| Compound | Symmetry | Case | Functional | Result |
|---|---|---|---|---|
| IrSi (iridium monosilicide) | Pnma, No. 62 | substitutional Ag on the Ir site | DFT (r2SCAN) | net Bader charge of silver -0.12 e; local magnetic moment on Ag 0 μ_B; trace of the relaxation volume tensor 4.2 Å³; d_min(Ag-Si) 2.53 Å; d_min(Ag-Ir) 2.78 Å |
| NbC (niobium monocarbide) | Fm-3m, No. 225 | substitutional Ag on the C site | DFT (r2SCAN) | net Bader charge of silver -0.71 e; local magnetic moment on Ag 0 μ_B; trace of the relaxation volume tensor 14.1 Å³; d_min(Ag-Nb) 2.51 Å; d_min(Ag-C) 3.18 Å |
| NbB2 (niobium diboride) | P6/mmm, No. 191 | substitutional Ag on the B site | DFT (r2SCAN) | net Bader charge of silver -0.93 e; local magnetic moment on Ag 0 μ_B; trace of the relaxation volume tensor 15.4 Å³; d_min(Ag-B) 2.04 Å; d_min(Ag-Nb) 2.62 Å |
| NbSi2 | P6222 | Ag migration by the interstitial mechanism | DFT (r2SCAN) | QTAIM charge of Ag in the ground-state configuration -1.56 e; magnetic moment of Ag in the lowest-energy state 0 μ_B; relaxation volume Ω_rel of the lowest-energy state 25.6 Å³; d_min(Ag-Si) in the lowest-energy configuration 2.26 Å; d_min(Ag-Nb) in the lowest-energy configuration 2.74 Å |